- clean (0001) surface of ruthenium in comparison with amorphous HfO2 bearing 6.7 OH per square nanometer, initial uptake of tetrakis(tert-butoxo)hafnium after the inhibitor butanal (100 Pa; a layer with a one-molecule gap in each cell wherever it stays), precursor pressure at the surface 10 Pa: transition-state theory on optB88-vdW//r2SCAN+rVV10 (no better than guessing on published processes) (remark: r2SCAN+rVV10 missed its lab check on sticking probabilities; first steps on ideal surfaces, not a film's selectivity; one patch of a glass that a learned potential made; this approach missed its lab check on selectivity; uptake on HfO2 is rough; uptake on Ru(0001) may be too high) orders of magnitude by which uptake on Ru(0001) is faster than on HfO2 at 250 °C -5.3, orders of magnitude by which uptake on Ru(0001) is faster than on HfO2 at 350 °C -6.0